DFT results

According to r²SCAN+rVV10, the reaction PH3(g) → PH2* + H* (dissociative adsorption) at two bonded surface atoms (bare Ge and bare Ge) on H-covered Si(110) surface, apart from the reacting sites (slab model with a 1.25 nm² lateral cell) has a zero-point vibrational energy (ZPVE) correction to the barrier height, measured from the adsorbed state of -0.10 eV, a difference in zero-point energy between the transition state and the separated reactants of -0.01 eV, a zero-point vibrational energy (ZPVE) correction to the adsorption energy of the reactant before it reacts of 0.09 eV and a change in the product's energy relative to the separated reactants on including ZPE of 0.06 eV.
According to r²SCAN+rVV10, the reaction BH2* → BH* + H* (decomposition of an adsorbed fragment; the group's H moves to a surface Si atom that is three or more bonds from its site, and its B atom bonds to a surface Si atom that is two bonds from its site) at the two atoms of one dimer (Si-BH2 and Si-H) on otherwise clean silicon(001)-2×1, strained by −3.0% in-plane (slab model with a 2.22 nm² lateral cell) (remark: the surface rearranged as it relaxed) has a ZPVE correction to the activation barrier of -0.12 eV.
At the r²SCAN+rVV10 level, the reaction N2H4 → NHNH2* + H* (dissociative adsorption) on unpassivated Rh(111) surface (slab model with a 0.99 nm² lateral cell) (remark: r2SCAN+rVV10's magnetism here may be an artefact) shows a zero-point vibrational energy (ZPVE) correction to the barrier height, measured from the adsorbed state of -0.23 eV, a difference in zero-point energy between the transition state and the separated reactants of -0.15 eV, a zero-point vibrational energy (ZPVE) correction to the adsorption energy of the reactant before it reacts of 0.08 eV and a change in the product's energy relative to the separated reactants on including ZPE of -0.11 eV.
According to r²SCAN+rVV10, the ligand transfer F* + Hacac → acac* + HF, which hands acac to a top Hf atom (originally bonded to 5 F and 1 O) on F-covered amorphous HfO2 (6.7 F atoms/nm²) (periodic surface cell, 1.19 nm² in area) (remark: one patch of a glass that a learned potential made; the saddle may be that of another motion; the surface is metastable, as it has a lower form) has a ΔZPE of activation from the adsorbed state of -0.02 eV and a ΔZPE‡ (separated reactants → TS) of 0.01 eV.
According to r²SCAN+rVV10, the reaction SiCl2(g) → SiCl2* (addition to dangling bonds; the Si atom bridges the two sites) at an atom of a step's edge and the lower terrace's nearest (bare Si and bare C) on otherwise H-covered 4H-SiC(000-1) with bilayer steps (2.62 nm² cell) has a zero-point vibrational energy (ZPVE) correction to the barrier height, measured from the adsorbed state of -0.01 eV, a difference in zero-point energy between the transition state and the separated reactants of 0.04 eV and a change in the product's energy relative to the separated reactants on including ZPE of 0.07 eV.
According to r²SCAN+rVV10, the reaction O-SiMe3* + SiH2Cl2 → O-SiH2Cl* + SiMe3Cl (inhibitor's displacement; following O-H* + SiMe3(NMe2) → O-SiMe3* + HNMe2; the grafted Si is bonded to one O of the surface) on hydroxylated (101) surface of α-cristobalite SiO2, 4.9 OH nm⁻², all single silanols (slab model with a 1.63 nm² lateral cell) has a zero-point vibrational energy (ZPVE) correction to the barrier height, measured from the adsorbed state of 0.04 eV, a difference in zero-point energy between the transition state and the separated reactants of 0.07 eV and a zero-point vibrational energy (ZPVE) correction to the adsorption energy of the reactant before it reacts of 0.02 eV.
According to r²SCAN+rVV10, the reaction SiH3CH3(g) → SiH3* + CH3* (dissociative adsorption) at the two atoms of one dimer (bare Ge and bare Ge) on H-terminated Ge(001)-(2×1) except at the reaction site (slab model with a 2.56 nm² lateral cell) has a zero-point vibrational energy (ZPVE) correction to the barrier height, measured from the adsorbed state of -0.02 eV, a difference in zero-point energy between the transition state and the separated reactants of -0.01 eV, a zero-point vibrational energy (ZPVE) correction to the adsorption energy of the reactant before it reacts of 0.02 eV and a change in the product's energy relative to the separated reactants on including ZPE of 0.02 eV.
According to r²SCAN+rVV10, the etch step *RuO2 + *O → RuO3(g) (the Ru is an adatom, and takes O from the terrace) on Ru(0001) whose terrace holds 1.0 O atoms per nm² (periodic surface cell, 1.01 nm² in area) has a zero-point vibrational energy correction to the activation barrier of -0.03 eV and a ZPVE correction to the reaction energy to the isolated products of -0.05 eV.
According to r²SCAN+rVV10, the reaction SiH4(g) → SiH3* + H* (dissociative adsorption; SiH3 goes to the P atom and H to the Ge atom) at the two atoms of one dimer (bare Ge and bare P) on bare germanium (001) wafer surface, 2×1 reconstructed (slab model with a 2.56 nm² lateral cell) has a zero-point vibrational energy (ZPVE) correction to the barrier height, measured from the adsorbed state of -0.02 eV, a difference in zero-point energy between the transition state and the separated reactants of 0.01 eV, a zero-point vibrational energy (ZPVE) correction to the adsorption energy of the reactant before it reacts of 0.03 eV and a change in the product's energy relative to the separated reactants on including ZPE of 0.05 eV.
According to r²SCAN+rVV10, the reaction AsH2* → AsH* + H* (decomposition of an adsorbed fragment; the group's H moves to a surface As atom that is three or more bonds from its site, and its As atom bonds to a surface As atom that is three or more bonds from its site) at two bonded surface atoms (Ga-AsH2 and As-H) on otherwise uncovered (110) surface of GaAs (slab model with a 1.35 nm² lateral cell) has a ZPVE correction to the activation barrier of -0.04 eV and a zero-point vibrational energy (ZPVE) correction to the reaction energy of -0.02 eV.
According to r²SCAN+rVV10, the etch step *TiCl + *Cl → TiCl2(g) (the Ti is an adatom, and takes Cl from the terrace) on Ti(0001) whose terrace holds 5.1 Cl atoms per nm² (periodic surface cell, 1.19 nm² in area) (remark: r2SCAN+rVV10's magnetism here may be an artefact; the saddle may be that of another motion) has a zero-point vibrational energy correction to the activation barrier of 0.00 eV.
At the r²SCAN+rVV10 level, the etch step *MoOCl2 + *Cl → MoOCl3(g) (the Mo is an adatom, and takes Cl from the terrace) on Mo(110) whose terrace holds 5.4 Cl atoms per nm² (periodic surface cell, 1.12 nm² in area) (remark: a structure isn't fully relaxed; the saddle may be that of another motion) shows a zero-point correction to the activation barrier (from an intermediate) of -0.02 eV.
According to r²SCAN+rVV10, the etch step *NbBr2 + *Br → NbBr3(g) (the Nb is an adatom, and takes Br from the terrace) on Nb(110) whose terrace holds 3.3 Br atoms per nm² (periodic surface cell, 1.23 nm² in area) has a zero-point vibrational energy correction to the activation barrier of -0.02 eV.
At the r²SCAN+rVV10 level, the reaction AsH3(g) → AsH2* + H* (dissociative adsorption) at the two atoms of one dimer (bare Si and bare Si) on clean Si(001)-(2×1) with a single substitutional As in the top layer, at the nearest equivalent site not directly bonded to the reaction site (slab model with a 2.36 nm² lateral cell) (remark: the adsorbed state is at another site) shows a zero-point vibrational energy (ZPVE) correction to the barrier height, measured from the adsorbed state of -0.08 eV and a zero-point vibrational energy (ZPVE) correction to the adsorption energy of the reactant before it reacts of 0.07 eV.
At the r²SCAN+rVV10 level, the etch step *AlCl + *Cl → AlCl2(g) (the Al is an adatom, and takes Cl from the terrace) on NiAl(110) with 6.5 Cl per nm² on the terrace (periodic surface cell, 0.92 nm² in area) shows a zero-point vibrational energy correction to the activation barrier of -0.01 eV.
According to r²SCAN+rVV10, the etch step SF4(g) → F (on 1 Mg) + SF3 (on 2 Mg and 1 O) (SF4 breaking its S-F bond) on bare MgO(100) slab (simulation box with 1.41 nm² in-plane area) (remark: the path starts from an adduct; the saddle covers only a later part of the step) has a ZPE correction to E_a (adsorbed state → TS) of 0.00 eV.